DFT results

compound, space group, system, method, remark, result
V₂N, "P3̄1m, trigonal", "Y diffusion by exchange with a vacancy, V-site substitutional–vacancy pair, vacancy also on the V site", DFT-r2SCAN, not checked against measurements; activation energies built on it missed their lab check, migration barrier (along [001]) 3.26 eV; upper bound on the migration barrier (in all three dimensions) 3.38 eV; top of the highest hop in which the guest moves (above the lowest guest-vacancy pair) 1.70 eV
theta-Al₂O₃, -, "vacancy-assisted diffusion of substitutional Be on Al sites, path: the lowest for long-range travel along one line, charge -4", DFT-PBEsol, the pair may not be bound; not checked against measurements, migration barrier 2.22 eV
IrAl, "Pm3̄m, cubic", "migration of the Al vacancy, self-diffusion", PBEsol on r2SCAN geometries, not checked against measurements; an upper bound; activation energies built on it missed their lab check, migration barrier (in all three dimensions) 2.40 eV
CaF2, Fm-3m, "Zn migration by the vacancy mechanism, path: the lowest for long-range travel, on Ca's site, paired with a vacancy of Ca, charge -2", DFT-PBEsol, not checked against measurements, migration barrier 1.62 eV
diffusion of the pair of substitutional Cl and a vacancy on Si sites in bulk C54 TiSi2, -, -, DFT-r2SCAN, this method missed its lab check, migration barrier 1.16 eV
zinc-blende InP, F-43m, "Au migration by the interstitial mechanism, path: the lowest for long-range travel, charge +1", DFT-PBEsol, -, migration barrier 0.59 eV
ZrC, "Fm3̄m, cubic", "Cd diffusion by exchange with a vacancy, substituting for Zr, as a complex with a vacant Zr site", PBEsol on r2SCAN geometries, not checked against measurements; an upper bound; a lower path may be missing; activation energies built on it missed their lab check, migration barrier (in all three dimensions) 5.64 eV; top of the highest hop in which the guest moves (above the lowest guest-vacancy pair) 4.19 eV
Ni2Si, Pnma, "Ir migration by the vacancy mechanism, on Ni's site, paired with a vacancy of Ni, axes b < a < c", PBEsol on r2SCAN geometries, not checked against measurements; activation energies built on it missed their lab check, migration barrier (along [010]) 1.46 eV; upper bound on the migration barrier (within the (100) plane) 1.98 eV; upper bound on the migration barrier (in all three dimensions) 2.40 eV; top of the highest hop in which the guest moves (above the lowest guest-vacancy pair) 1.46 eV